First-principles data

When the reaction O-H* + Ru(EtCp)(dmpd) → O-Ru(EtCp)* + Hdmpd (Ru(EtCp)(dmpd) = (2,4-dimethylpentadienyl)(ethylcyclopentadienyl)ruthenium) at a full inhibitor layer of butylphosphonic acid (bound by BuPO3H2 + OH* → PC4H10O3* + H2O; 3.4 per nm²), less one molecule per cell, on non-crystalline SiO₂ with 4.1 surface OH groups per square nanometer (1.45 nm² supercell) is calculated with optB88-vdW//r2SCAN+rVV10 (remark: not checked against measurements; an unconfirmed saddle; one patch of a glass that a learned potential made; the slab has a lower form), the transition-state energy referenced to the reactants at infinite separation is 0.27 eV, the activation energy from the adsorbed state is 1.59 eV and the increase in TS energy caused by the inhibitor, relative to the uninhibited surface, each at its best site is 1.10 eV.